Calculated properties

When ScHgGaAl (Pmmm) is calculated with WC+SOC, the DOS within ~0.2 eV of E_F is 0.347 states/eV per atom and the average v_F is 7.427 10⁵ m/s. When Al₃Zn₂ (R3̄m) is calculated with DFT (r2SCAN), the bulk resistivity at room temperature is 4.8 uOhm cm. When SrGaN (P4/nmm) (-3% uniaxial strain along [100]) is calculated with optB88-vdW, the volume per atom is 18.9 A^3/atom. We ran DFT (r2SCAN) on Bi₃O₁₂Sb₃W (R3) and found that its heat of formation is -1.55 eV per atom. When TaWNb8 (P-1) is calculated with hybrid DFT (HSE06), the volume per atom is 17.6 A^3/atom. When Zr2AgAl (Pmm2) is calculated with hybrid DFT (HSE06), the DOS within ~0.2 eV of E_F is 0.503 states/eV per atom and the average v_F is 4.481 10⁵ m/s. When zinc titanium nitride (I4̄2d) is calculated with PBEsol+DMFT, the highest long-lived on-site d-electron moment in the paramagnetic (PM) phase is 0.000 Bohr magnetons and the largest unscreened (instantaneous) d-shell local moment is 1.341 Bohr magnetons. When Mg₃STe₂ (Cc) (under biaxial strain of +1.5% in the (001) plane, other dimensions fixed) is calculated with DFT (r2SCAN) (remark: without LO-TO splitting), the highest Γ-point phonon frequency is 301 cm^-1. When GeN₂Na₂ (I4/mmm) is calculated with GAM (remark: doubtful), the directional harmonic mean hole mass ⟨1/m_h*⟩⁻¹ is 2.066 m0. We ran DFT (r2SCAN) on HfNi₄Si₄Ta (Cmmm) (pressurized to 20 GPa) and found that its volume per atom is 11.9 A^3/atom. When AgBr₅Sr₂ (C2/c) is calculated with PET-OMat-S (machine-learned potential), the minimum optical phonon frequency ω_min at the Γ point (imaginary modes negative) is 26.29 cm^-1. When B₂NP (P4̄m2) ((110) in-plane biaxial strain of +1.5%) is calculated with DFT (r2SCAN), the a is 2.917 Å, the length of lattice vector c is 8.286 Å, the crystal density is 3.139 g/cc, the average nearest-neighbor distance is 1.765 Å, the shortest center-to-vertex distance in the B coordination polyhedron is 1.689 Å and the longest B bond length in the first coordination shell is 1.901 Å. When CuIn4AlSe8 (P-42m) is calculated with DFT-PBEsol, the polycrystalline shear modulus in the Voigt-Reuss-Hill approximation is 17.88 GPa, the E_Hill is 45.49 GPa, the C11 is 47.76 GPa, the C12 is 25.43 GPa and the C13 is 26.45 GPa. When D022-GaMn₃ (uniaxial [001] strain of +2%, laterally clamped) is calculated with DFT (r2SCAN), the theoretical E_gap is 0.00 eV. In the lab, unstrained GaMn3 (tetragonal DO22, I4/mmm) shows a band gap of 0 eV (a metal, no gap). When Mg₂S₃SeSn₂ (Pmm2) is calculated with DFT (r2SCAN), the minimum optical phonon frequency ω_min at the Γ point (imaginary modes negative) is -90.31 cm^-1. We ran DFT (r2SCAN) on strontium indium oxide (C2) (remark: without LO-TO splitting) and found that its highest Γ-point phonon frequency is 618 cm^-1. When CuAg2SbTe4 (Cmmm) is calculated with DFT (r2SCAN), the volume per atom is 25.1 A^3/atom. When GeBi2SeTe3 (R3m) is calculated with DFT (LDA), the volume per atom is 29.4 A^3/atom. We ran PBEsol+DMFT on FePd₇ (Fm3̄m) and found that its theoretical E_gap is 0.00 eV. We ran r²SCAN+rVV10 on BaCa₃Se₄ (Cmmm) (remark: doubtful) and found that its average electron effective mass is 0.41 m0. When Cl₆PdRa (R3̄m) is calculated with B3LYP+SOC, the theoretical minimum vertical band gap is 2.197 eV. When AsAuO₂ (P2₁/m) ((001) in-plane biaxial strain of -1.6%) is calculated with DD-RSH-CAM, the theoretical E_gap is 2.81 eV. We ran DFT (LDA) on Ti3Sn (Cmcm) and found that its DOS within ~0.2 eV of E_F is 0.987 states/eV per atom. We ran vdW-DF-cx on Au₃Fe₆IrRh₂ (C2/m) and found that its DOS within ~0.4 eV of E_F is 0.819 states/eV per atom, its spin polarization near E_F is -38.02 % and its largest local spin magnetic moment μ_spin is 2.936 Bohr magnetons. When Ta2AuMg (P4/mmm) is calculated with DFT-PBEsol (remark: without LO-TO splitting), the highest Γ-point phonon frequency is 271 cm^-1. When AgAu (P6̄m2) is calculated with rev-vdW-DF2, the DOS within ~0.2 eV of E_F is 0.244 states/eV per atom and the average v_F is 11.96 10⁵ m/s. When CoRuSi₃V (R3m) (under biaxial strain of +2% in the (0001) plane, other dimensions fixed) is calculated with SevenNet-0 (machine-learned potential), the minimum optical phonon frequency ω_min at the Γ point (imaginary modes negative) is 65.91 cm^-1. We ran MS1 on CdCu₂GeS₂Se₂ (Fmm2) and found that its theoretical E_gap is 0.42 eV. We ran HSE06+D3(BJ) on BiSbSe3 (P2/m) (remark: doubtful: it includes the strain energy of another functional's geometry) and found that its alloy formation enthalpy from the R3̄m parent compounds Bi₂Se₃ and Sb₂Se₃ is 1.039 meV atom⁻¹. When GeKSb (P6₃mc) is calculated with TASK, the directional harmonic mean hole mass ⟨1/m_h*⟩⁻¹ is 0.483 m0. We ran r²SCAN+D3(BJ) on strontium dioxide (Cmcm) and found that its theoretical minimum vertical band gap is 3.373 eV. When MgAs2O6 (C2/m) (on the lattice of MgV2O6) is calculated with DFT (r2SCAN), the minimum optical phonon frequency ω_min at the Γ point (imaginary modes negative) is 102.8 cm^-1, the ⟨ε_∞⟩ is 3.316 and the directionally averaged long-wavelength refractive index is 1.821.